First-principles data

- L12 Cu$_{3}$Ag [Pm$\bar{3}$m, no. 221]: r²SCAN λ$_{ep}$ 0.160, electronic MFP λ$_{e}$ (T = 300 K) 31.79 nm
- Zr$_{3}$C$_{2}$ [C2/m, no. 12], on the lattice of Ti3C2: r²SCAN λ$_{ep}$ 0.391, electronic MFP λ$_{e}$ (T = 300 K) 6.883 nm
- Sr$_{2}$Cu$_{2}$Ag [Immm, no. 71]: r²SCAN λ$_{ep}$ 0.417, electronic MFP λ$_{e}$ (T = 300 K) 7.183 nm
- Ta$_{2}$WVC$_{2}$ [Pm, no. 6]: r²SCAN λ$_{ep}$ 0.346, electronic MFP λ$_{e}$ (T = 300 K) 7.554 nm
- NiAlP [F$\bar{4}$3m, no. 216]: r²SCAN λ$_{ep}$ 0.152, electronic MFP λ$_{e}$ (T = 300 K) 16.55 nm
- GaAlNAs [R3m], +1.2% shear strain between [0001] and [11-20]: GGA-PBEsol λ$_{ep}$ 0.380, electronic MFP λ$_{e}$ (T = 300 K) 7.200 nm
- HfTaNbC$_{3}$ [P3m1, no. 156], +1.2% biaxial strain in the (11-20) plane: r²SCAN λ$_{ep}$ 0.717, electronic MFP λ$_{e}$ (T = 300 K) 4.508 nm
- PtPdGeSi [Pmn2$_{1}$, no. 31]: r²SCAN λ$_{ep}$ 0.410, electronic MFP λ$_{e}$ (T = 300 K) 7.793 nm
- Ta$_{3}$Ag [Cmmm, no. 65]: GGA-PBEsol λ$_{ep}$ 0.567, electronic MFP λ$_{e}$ (T = 300 K) 5.292 nm
- Nb$_{2}$CN [Pmma, no. 51]: r²SCAN λ$_{ep}$ 0.642, electronic MFP λ$_{e}$ (T = 300 K) 4.281 nm
- Sc$_{2}$ZnIn [Fm$\bar{3}$m, no. 225], on the lattice of Sc2ZnAl: r²SCAN λ$_{ep}$ 0.179, electronic MFP λ$_{e}$ (T = 300 K) 7.163 nm
- NbMoRhAl$_{5}$ [Pmm2, no. 25]: r²SCAN λ$_{ep}$ 0.862, electronic MFP λ$_{e}$ (T = 300 K) 2.426 nm
- TiMoN [Imma, no. 74]: r²SCAN λ$_{ep}$ 0.684, electronic MFP λ$_{e}$ (T = 300 K) 2.793 nm
- SnSi3 [Cmcm]: GGA-PBEsol λ$_{ep}$ 0.562, electronic MFP λ$_{e}$ (T = 300 K) 7.159 nm
- W2MoSi [Ama2], on the lattice of V2MoSi: GGA-PBEsol λ$_{ep}$ 0.355, electronic MFP λ$_{e}$ (T = 300 K) 10.46 nm
- RuPtCuAl$_{3}$ [Amm2, no. 38]: r²SCAN λ$_{ep}$ 0.575, electronic MFP λ$_{e}$ (T = 300 K) 4.035 nm
- ordered Nb$_{0.5}$Ta$_{0.5}$Mo$_{2}$ [Cmm2, no. 35]: r²SCAN λ$_{ep}$ 0.295, electronic MFP λ$_{e}$ (T = 300 K) 15.16 nm
- ZrAlSb$_{2}$ [Amm2, no. 38]: r²SCAN λ$_{ep}$ 0.295, electronic MFP λ$_{e}$ (T = 300 K) 12.31 nm
- SrCdZn$_{2}$In [Imm2, no. 44]: r²SCAN λ$_{ep}$ 0.581, electronic MFP λ$_{e}$ (T = 300 K) 6.890 nm
- infinite-layer SrCuO$_{2}$ [P4/mmm, no. 123], +2.4% uniaxial strain along [110]: GGA-PBEsol λ$_{ep}$ 0.155, electronic MFP λ$_{e}$ (T = 300 K) 18.33 nm
- VZn$_{3}$ [Pm$\bar{3}$m, no. 221]: GGA-PBEsol λ$_{ep}$ 0.133, electronic MFP λ$_{e}$ (T = 300 K) 13.48 nm
- ordered Ti$_{0.5}$Zr$_{0.5}$Zn [Fm$\bar{3}$m, no. 225], on the lattice of HfZrZn2: GGA-PBEsol (remark: doubtful) λ$_{ep}$ 0.080, electronic MFP λ$_{e}$ (T = 300 K) 14.91 nm
- CuAl$_{2}$ [Cmmm, no. 65]: r²SCAN λ$_{ep}$ 0.431, electronic MFP λ$_{e}$ (T = 300 K) 12.53 nm
- CaYAgGa [F$\bar{4}$3m, no. 216]: r²SCAN λ$_{ep}$ 0.549, electronic MFP λ$_{e}$ (T = 300 K) 4.918 nm
- AuCu$_{4}$Sn [F$\bar{4}$3m, no. 216]: r²SCAN λ$_{ep}$ 0.535, electronic MFP λ$_{e}$ (T = 300 K) 7.726 nm
- ZrVW$_{4}$ [F$\bar{4}$3m, no. 216], on the lattice of ZrNbW4: GGA-PBEsol λ$_{ep}$ 0.373, electronic MFP λ$_{e}$ (T = 300 K) 6.643 nm
- TaZrCN [Pmm2, no. 25], on the lattice of HfZrCN: r²SCAN λ$_{ep}$ 0.405, electronic MFP λ$_{e}$ (T = 300 K) 7.855 nm
- La$_{2}$NiGe$_{3}$ [Pmm2, no. 25]: r²SCAN λ$_{ep}$ 0.407, electronic MFP λ$_{e}$ (T = 300 K) 4.460 nm
- IrAl [Pm, no. 6]: r²SCAN λ$_{ep}$ 0.374, electronic MFP λ$_{e}$ (T = 300 K) 6.704 nm
- InCuSb [F$\bar{4}$3m, no. 216]: GGA-PBEsol (remark: doubtful: two programs disagree under PBEsol) λ$_{ep}$ 0.487
- Zr2CN [Pnnm]: r²SCAN λ$_{ep}$ 0.613, electronic MFP λ$_{e}$ (T = 300 K) 4.369 nm
- strontium titanium aluminum oxide Sr₂TiAlO₆ [Fm-3m, #225], lattice fixed to that of Sr₂ZrAlO₆: GGA-PBEsol λ$_{ep}$ 0.200, electronic MFP λ$_{e}$ (T = 300 K) 4.900 nm